formula  space group  system  theory  remark  surface formation energy [J m-2]
akimotoite (MgSiO3)  R-3  (0001) surface, 4.6 Å film  rigid-ion Morse (force field)  -  1.46
YAlO3 (yttrium orthoaluminate)  R-3c  (11-20) surface plane, film thickness 5.3 Å  DFT (PBE)  doubtful: it includes the strain energy of another functional's geometry  1.20